DFT results

wurtzite GaN (space group P63mc), Ca on Ga's site next to a vacancy of N, net spin 1 μB at charge +1 and 0 μB at charge 0
functional: DD-r2SCAN
remark: from an extrapolated curve; such barriers missed their lab check, and real ones can be far lower
height of the crossing point above the initial-state minimum in the configuration coordinate diagram, hole capture at q = 0: 0.04 eV

the gas-phase dissociative ionization e⁻ + Zn(tBu) → Zn⁺ + tBu + 2 e⁻
functional: CCSD(T)//ωB97X-D3(BJ)
remark: not checked against measurements
thermodynamic threshold energy at 0 K: 9.81 eV

bixbyite yttrium oxide, Ni_Y defect, lowest-energy structure taken separately for each charge
functional: HSE
remark: the supercell may bias an open shell's anisotropy; not checked against measurements
CTL (0/-1) referenced to the valence band edge, cell volume changed hydrostatically by -1.5%: 1.461 eV
CTL (0/-1) referenced to the valence band edge, cell volume changed hydrostatically by +1.5%: 1.283 eV
thermodynamic transition level 0/-1 above the valence band edge for -2% biaxial strain on (001), in the most stable defect orientation: 1.508 eV
thermodynamic transition level 0/-1 above the valence band edge for +2% biaxial strain on (001), in the most stable defect orientation: 1.295 eV
(0/-1) charge transition level above the VBM at -1% strain under uniaxial stress along [110], most favorable defect orientation: 1.434 eV
(0/-1) charge transition level above the VBM at +1% strain under uniaxial stress along [110], most favorable defect orientation: 1.360 eV

shorted metal-insulator-metal capacitor with IrAl(110) electrodes and a wurtzite AlN(0001) dielectric, 8 cation planes thick, CsCl-type IrAl strained to fit the film, abrupt single-domain model, polarized from bottom to top, with one N moved from the film's outermost layer into the electrode at the top interface, one per 83 Å², neutral cell, planes counted from the interface that the polarization points away from
functional: r2SCAN+rVV10
remark: not checked against measurements; the electrode is strained by up to 5.8%
cation–anion polar displacement along the film normal in cation plane 1: 0.57 angstrom
cation–anion polar displacement along the film normal in cation plane 2: 0.58 angstrom
cation–anion polar displacement along the film normal in cation plane 3: 0.58 angstrom
cation–anion polar displacement along the film normal in cation plane 4: 0.58 angstrom
cation–anion polar displacement along the film normal in cation plane 5: 0.58 angstrom
cation–anion polar displacement along the film normal in cation plane 6: 0.58 angstrom

low-density amorphous InGaZnO4 (5.53 g/cm³), Ga atom (bonded to 4 O at 1.82 to 1.90 Å) (the higher in coupling of 2 such), sample 7, generated by quenching, no defect introduced
functional: r2SCAN with semicore states
remark: such values missed their lab check; a learned potential made the glass
quadrupole interaction constant C_Q of the ⁷¹Ga nucleus: -20.3 MHz

amorphous In-Ga-Zn oxide (In:Ga:Zn = 1:1:2), In atom (bonded to 5 O and 1 H; to 6 O without the defect; 2.28 Å from the defect) at an O vacancy holding one H (charge +1; as H on metal; the missing O was bonded to 1 In, 1 Ga and 2 Zn; nearest metals Zn at 1.9 Å, Zn at 1.9 Å, In at 2.3 Å, Ga at 2.9 Å and Ga at 3.6 Å)
functional: LAK on r2SCAN geometries
remark: such values missed their lab check, which had only other elements; a learned potential made the glass
¹¹⁵In C_Q: -382 MHz

gas-phase dissociation SiMe2I2 → SiMe2I + I
functional: PBE0-D3(BJ)//ωB97X-D3(BJ)
remark: not checked against measurements
BDE at 0 K: 3.26 eV

S substituting for Al at the Σ5 (210)[001] symmetric tilt grain boundary in NiAl with the CsCl structure, Al-site substitution, d = 2.1 Å from the GB plane, GB area per solute 0.73 nm²
functional: r²SCAN
remark: not checked against measurements
segregation energy from substitutional solution in the NiAl bulk (negative when the solute is bound): -0.72 eV